KHgBi (space group P3m1) by r2SCAN+rVV10 => formation energy -0.34 eV per atom
RhSn2 (space group Cmce) by DFT-r2SCAN => spin polarisation of the current, negative for the minority spin 0.0 %, lowest plasma frequency of any direction 1.86 eV, highest plasma frequency of any direction 4.46 eV, resistivity times mean free path 22.7 10⁻¹⁶ Ω m², resistivity times mean free path, along the best axis 16.8 10⁻¹⁶ Ω m², resistivity times mean free path, along the worst axis 72.2 10⁻¹⁶ Ω m²
Mn3CuAg (space group No. 129) by DFT-r2SCAN => largest atomic moment 3.89 μB, magnetisation 0.00 T, size of the spin polarisation at Fermi level 0.0 %
PaVB2 (space group No. 62) by DFT-r2SCAN => largest atomic moment 0.63 μB, magnetisation 0.00 T, size of the spin polarisation at Fermi level 0.0 %, lead of parallel spins over the best other order -6 meV per magnetic atom
PdTl2 (space group No. 140) by r2SCAN+rVV10, from the optical spectrum => plasma energy of the free electrons 5.27 eV
KGeAs (space group No. 186) by DD-r2SCANH with spin-orbit coupling => calculated band gap 0.97 eV
Ge2Sb2Te2Se3 (space group No. 164) by vdW-DF-cx => formation energy -0.20 eV per atom
Cd2(BF4)As (space group No. 122) by r2SCAN+rVV10 => volume 20.3 Å³ per atom
alpha-quartz-type GaAsO4 (space group P3121) by r2SCAN+rVV10 => formation energy -1.69 eV per atom; vs observed: formation enthalpy = -240.6 kcal/mol, or -1.739 eV/atom (298 K)
SnF3 (space group No. 148) by r2SCAN+rVV10 => density 4.62 g/cm³, energy above competing phases 37 meV/atom, cohesive energy 4.14 eV/atom
V6ReGa (space group No. 200) by DFT-r2SCAN => density 8.62 g/cm³, cohesive energy 5.05 eV/atom, states at Fermi level 0.70 per eV per atom
WSBr4 (space group No. 79) by optB86b-vdW => density 4.87 g/cm³; vs observed: WSBr4 (P21/c): density = 5.06 g/cm³ (single crystal, X-ray density, X-ray diffraction)
NaZr2N3 (space group Cm) by r2SCAN, of the electrons alone => refractive index 2.881, birefringence 0.184
B2SO6 (space group No. 5) by r2SCAN+rVV10 => lowest optical vibration 49 cm⁻¹, highest vibration at Γ, with the longitudinal shift 1566 cm⁻¹, total width of the hyperbolic ranges 646 cm⁻¹, lowest polar vibration 545 cm⁻¹
Ba4AlSi3 (space group Amm2) by DFT-r2SCAN => energy above competing phases 24 meV/atom, states at Fermi level 0.51 per eV per atom
LiCu2P2 (space group No. 139) by DFT-PBE => formation energy -0.34 eV per atom